First-principles data

Formula & Symmetry & System & experimental value & Functional & Remark & Result \\
\hline
Al$_{8}$PdTi$_{2}$ & P4/mmm, tetragonal & - & - & r2SCAN & - & lattice parameter along the a axis 4.068 angstrom; c lattice constant 10.63 angstrom \\
ordered Ga$_{0.375}$Al$_{0.625}$As & Pmm2, orthorhombic & silicon-on-gallium substitution (Si$_{\mathrm{Ga}}$) (site 1 of 2), 1 in 6 & - & r2SCAN & - & lattice parameter along the a axis 4.058 angstrom; cell length b 7.990 angstrom; c lattice constant 11.24 angstrom; average of the 4 shortest interatomic distances from the doping site 2.399 angstrom; lattice volume change on a per-atom basis -0.235 % \\
A15 RhCr$_{3}$ & - & calcium-on-chromium substitution (Ca$_{\mathrm{Cr}}$), 1 in 24 & - & r2SCAN & doubtful & lattice parameter along the a axis 4.826 angstrom; average of the 14 shortest interatomic distances from the doping site 2.925 angstrom; lattice volume change on a per-atom basis 15.92 % \\
CuTi$_{5}$Sb$_{3}$ & P6$_{3}$/mcm, hexagonal & arsenic-on-antimony substitution (As$_{\mathrm{Sb}}$), 1 in 12 & - & r2SCAN & - & lattice parameter along the a axis 8.110 angstrom; c lattice constant 5.460 angstrom; average of the 9 shortest interatomic distances from the doping site 2.758 angstrom; lattice volume change on a per-atom basis -1.129 % \\
GaNbTiC & P6$_{3}$mc, hexagonal & aluminum-on-gallium substitution (Al$_{\mathrm{Ga}}$), 25% Al & - & r2SCAN & - & lattice parameter along the a axis 3.080 angstrom; c lattice constant 13.64 angstrom; average of the 12 shortest interatomic distances from the doping site 2.977 angstrom; lattice volume change on a per-atom basis 0.377 % \\
CsMgP & P4/nmm & - & - & HSE06 & - & lattice parameter along the a axis 4.507 angstrom; c lattice constant 8.734 angstrom; density 3.522 g/cm3; ⟨d$_{NN}$⟩ 2.955 angstrom; avg. distance from Cs to its 18 NNs 4.049 angstrom \\
Mo$_{3}$Ti$_{4}$ & C2/m, monoclinic & - & - & r2SCAN & - & lattice parameter along the a axis 9.615 angstrom; cell length b 4.466 angstrom; c lattice constant 5.281 angstrom; density 7.069 g/cm3; ⟨d$_{NN}$⟩ 2.686 angstrom; ∠(a, c) of the conventional cell 96.73 ° \\
MoW$_{3}$S$_{7}$Te & P3m1, trigonal & chlorine-on-sulfur substitution (Cl$_{\mathrm{S}}$) (site 2 of 7), 1 in 28 & - & rVV10 & - & lattice parameter along the a axis 3.263 angstrom; c lattice constant 25.38 angstrom; average of the 3 shortest interatomic distances from the doping site 2.575 angstrom; lattice volume change on a per-atom basis 0.259 % \\
Ga$_{2}$Hf$_{5}$Sb & Fmmm, orthorhombic & tin-on-antimony substitution (Sn$_{\mathrm{Sb}}$), 1 in 4 & - & r2SCAN & - & lattice parameter along the a axis 10.13 angstrom; cell length b 10.14 angstrom; c lattice constant 12.46 angstrom; average of the 10 shortest interatomic distances from the doping site 3.008 angstrom; lattice volume change on a per-atom basis 0.232 % \\
AlIn$_{5}$P$_{4}$Sb$_{2}$ & P3m1, trigonal & sulfur-on-antimony substitution (S$_{\mathrm{Sb}}$) (site 1 of 2), 1 in 6 & - & r2SCAN & - & lattice parameter along the a axis 4.230 angstrom; c lattice constant 21.21 angstrom; average of the 4 shortest interatomic distances from the doping site 2.623 angstrom; lattice volume change on a per-atom basis -1.310 % \\
M'-TaLuO$_{4}$ & - & molybdenum-on-lutetium substitution (Mo$_{\mathrm{Lu}}$), 1 in 4 & - & r2SCAN & - & lattice parameter along the a axis 4.953 angstrom; cell length b 5.735 angstrom; c lattice constant 5.220 angstrom; average of the 8 shortest interatomic distances from the doping site 2.416 angstrom; lattice volume change on a per-atom basis 3.233 % \\
Ir$_{4}$Ca$_{3}$Si$_{4}$ & I-42m, tetragonal & copper-on-iridium substitution (Cu$_{\mathrm{Ir}}$), 1 in 12 & - & r2SCAN & - & lattice parameter along the a axis 7.418 angstrom; c lattice constant 7.414 angstrom; average of the 4 shortest interatomic distances from the doping site 2.442 angstrom; lattice volume change on a per-atom basis -0.204 % \\
OsV & Pm-3m, cubic & - & - & r2SCAN & - & lattice parameter along the a axis 3.002 angstrom \\
Pd2InS3 & P-3m1 & - & - & r2SCAN & - & lattice parameter along the a axis 7.187 angstrom; c lattice constant 5.099 angstrom \\
AuPd & R-3m, rhombohedral & - & - & r2SCAN & - & lattice parameter along the a axis 2.853 angstrom; c lattice constant 13.82 angstrom \\
Ag$_{2}$KCs$_{3}$Sb$_{2}$ & Pm, monoclinic & mercury-on-silver substitution (Hg$_{\mathrm{Ag}}$), 1 in 8 & - & r2SCAN & - & lattice parameter along the a axis 6.759 angstrom; cell length b 6.685 angstrom; c lattice constant 7.553 angstrom; average of the 2 shortest interatomic distances from the doping site 2.857 angstrom; lattice volume change on a per-atom basis 0.742 % \\
hexagonal GaYO$_{3}$ & P6$_{3}$cm, hexagonal & beryllium-on-gallium substitution (Be$_{\mathrm{Ga}}$), 1 in 6 & - & r2SCAN & - & lattice parameter along the a axis 6.163 angstrom; c lattice constant 11.24 angstrom; average of the 5 shortest interatomic distances from the doping site 2.105 angstrom; lattice volume change on a per-atom basis 0.438 % \\
GaInCu$_{2}$S$_{4}$ & I-42m, tetragonal & silver-on-copper substitution (Ag$_{\mathrm{Cu}}$), 1 in 8 & - & r2SCAN & - & lattice parameter along the a axis 5.450 angstrom; c lattice constant 10.88 angstrom; average of the 4 shortest interatomic distances from the doping site 2.493 angstrom; lattice volume change on a per-atom basis 1.832 % \\
In5GaAs2Sb4 & P1 & N substituting for As, 1 in 6 & - & r2SCAN & - & lattice parameter along the a axis 6.253 angstrom; cell length b 7.685 angstrom; c lattice constant 8.843 angstrom; average of the 4 shortest interatomic distances from the doping site 2.201 angstrom; lattice volume change on a per-atom basis -3.313 % \\
ordered Sc$_{0.2}$Al$_{0.8}$N & Imm2, orthorhombic & - & - & HSE06 & - & lattice parameter along the a axis 5.439 angstrom; cell length b 15.94 angstrom; c lattice constant 3.150 angstrom; density 3.326 g/cm3; ⟨d$_{NN}$⟩ 1.907 angstrom; avg. distance from Sc to its 4 NNs 2.071 angstrom \\
trirutile VTa$_{2}$O$_{6}$ & - & - & a = 4.758, c = 9.159 Å (trirutile) & r2SCAN & not the ground state & lattice parameter along the a axis 4.779 angstrom; c lattice constant 9.124 angstrom \\
SSeTeZn3 & Imm2 & - & - & r2SCAN & - & lattice parameter along the a axis 4.060 angstrom; cell length b 4.061 angstrom; c lattice constant 17.07 angstrom \\
CoMn$_{28}$ & I-43m, cubic & - & - & r2SCAN & doubtful & lattice parameter along the a axis 9.132 angstrom \\
InIr$_{2}$Sc$_{4}$ & R-3m, rhombohedral & - & - & r2SCAN & - & lattice parameter along the a axis 4.664 angstrom; c lattice constant 22.23 angstrom \\